First-principles data

Crystal; Space group; Case; Method; Remark; Result
Cu; Fm-3m; cleavage through a sheet of S on Cu sites in the (111) plane, 4.52 S per nm² or 1 per 4 primitive cells of the plane, neutral cell, cut between atomic planes 2.06 Å apart; RPBE on rescaled r2SCAN geometries; not checked against measurements; "change in work of separation per S solute atom vs. the undoped crystal, without surface relaxation -1.14 eV; rigid-block cohesive strength estimated at the separation of maximum traction in r2SCAN 12.2 GPa; relative change in maximum cleavage stress with respect to the pristine crystal, estimated at the separation where the r²SCAN traction peaks -29.9 %"
reaction Mo(CH2CHCH2)Cp(CO)2* → Mo(CH2CHCH2)Cp(CO)* + CO* on Mo(110); -; -; r2SCAN+rVV10//rev-vdW-DF2; "the same calculation in rev-vdW-DF2 missed its lab check; it probably has a faster way to split"; "reaction barrier measured from the adsorbed reactant 0.42 eV; E_a,app (from the gas-phase reactant) -5.32 eV"
gaseous SnMe(OH)2⁺; -; singlet, cation of: dihydroxo(methyl)tin; ωB97X-D3(BJ); -; "Hirshfeld charge on Sn 1.02 e; sum of Hirshfeld atomic charges over the CH3 ligand 0.17 e; Hirshfeld charge per hydroxo ligand -0.10 e"
a-InGaZnO₄ (cooling rate 270 K/ps); -; "Zn atom (bonded to 4 O; to 5 O without the defect; 3.71 Å from the defect) at an O vacancy holding one H (charge +1; as H on metal; the missing O was bonded to 1 In, 1 Ga and 2 Zn; nearest metals Ga at 1.9 Å, In at 2.2 Å, Zn at 2.3 Å, Zn at 2.5 Å and Zn at 3.6 Å)"; LAK on r2SCAN geometries; "such values missed their lab check; a learned potential made the glass; includes a lasting rearrangement of the glass"; zinc-67 quadrupolar coupling C_Q 21.6 MHz
polar orthorhombic (Pca21) ZrO2 with Y on 12.5% of the cation sites and compensating vacancies on 3.12% of the O sites, with the dopants filling adjacent cation planes in turn, normal to the polar phase's c axis; -; stress-free, Zr28Y4O62 cell; PBEsol; "the polar phase is strongly distorted; linear only in small fields"; "⟨ε^S⟩, static relative permittivity 33.4; static k value along the long a-axis at fixed strain 23.9; constant-strain static dielectric constant, b-axis component 31.1; κ along the polar axis c (static, fixed strain) 45.1"
Si(100)-(2×1), with one Br on each dimer atom; -; "etch step (*Si)2SiBr2 → the surface without it + SiBr2(g) (SiBr2 leaving; once the site has reacted with 1 HBr), 1.18 nm² cell"; rev-vdW-DF2//r2SCAN+rVV10; "not checked against measurements; includes the strain of a crowded layer"; energy of reaction to the adsorbed products, desorption energy not included 1.33 eV
TiN(100) (clean surface); -; "reaction HfCl4 → HfCl3* + Cl* at a full inhibitor layer of pyridine (bound by pyridine → C5H4N* + ½ H2; 4.5 per nm²), less one molecule per cell,, cell footprint 1.78 nm², gas pressure set to 10 Pa"; transition-state theory on optB88-vdW//r2SCAN+rVV10; "not checked against measurements; an unconfirmed saddle; other bonds change too; the product can fall back, so it assumes a further step that takes 1 s; with estimated vibrations"; "log₁₀ of the net reaction rate per surface site (s⁻¹) at 150 °C, side reactions ignored -5.2; log₁₀ of the net reaction rate per surface site (s⁻¹) at 250 °C, side reactions ignored -6.7; log₁₀ of the net reaction rate per surface site (s⁻¹) at 350 °C, side reactions ignored -7.7"
gas-phase ion-pair formation e⁻ + tBuCOOH → (CH3)2CC(O)OH⁺ (rearranged) + CH3⁻ + e⁻; -; parent molecule: pivalic acid; CCSD(T)//ωB97X-D3(BJ); not checked against measurements; thermochemical onset at 0 K 10.42 eV
Cl(ads) on Ir(111) with an existing CO coverage of 5.8 nm⁻²; -; lateral cell area: 1.03 nm²; rev-vdW-DF2; -; nearest-neighbour Cl_ads–Ir_surf distance 2.47 Å
Ruddlesden-Popper Ca2HfO4; -; stress-free, space group Pbca, the ideal Ruddlesden-Popper cell's axes a ≤ b; r2SCAN+rVV10; -; "a 4.019 Å; unit cell parameter b 4.019 Å; c-axis lattice constant 11.803 Å; V/Z 95.29 Å3"
tetragonal PbTiO₃; P4mm; Zn_Pb defect; r²SCAN; -; "number of singly occupied orbitals in the +1 charge state 1; number of singly occupied orbitals in the 0 charge state 0.0"
(0001) surface of β-Si₃N₄ with OH and NH coverages of 6.0 and 6.0 nm⁻²; -; "F atom (in HF, which has no bond to the surface; bonded to H; donating an H bond to O) of reacted F2 (split into HF (with H from the slab, with no bond to the surface) and F (on N)), 0.67 nm⁻² coverage"; HSE06 ΔSCF on r2SCAN+rVV10 geometries; "not checked against measurements; the surface is metastable, as it has a lower form; other products may be lower"; F 1s CLS vs. F-bonded F in gas-phase F₂ -5.07 eV